{"formula": "La2CoSnO6", "sg": "Fm-3m", "xc": "PBE", "remark": "doubtful: the run may have ended in a false, metastable or unconverged electronic or spin state", "unit cell dimension a [angstrom]": 8.054, "crystal density [g/cm3]": 7.010, "avg. NN distance r_NN [angstrom]": 2.172, "shortest Co–neighbor distance in the first coordination shell [angstrom]": 2.000, "longest Co–neighbour distance in the first coordination sphere [angstrom]": 2.000}